Simulation summary

We ran Boltzmann equation in r2SCAN on Sm2O2Te [I4/mmm] (temperature: 300) and found that its average lattice thermal conductivity at room temperature from the Boltzmann transport equation with r2SCAN is 6.10 W/(m·K), its κ_lat along the lowest-conductivity axis (T = 300 K, r²SCAN) is 2.48 W/(m·K), its lattice thermal conductivity anisotropy κ_max/κ_min at room temperature (r2SCAN) is 3.2, its mean fractional phonon linewidth ⟨Γ/ω⟩ at room temperature from r²SCAN is 1.8 % and its Wigner coherence term as a fraction of the total lattice thermal conductivity at room temperature (r2SCAN, Boltzmann transport) is 2 %.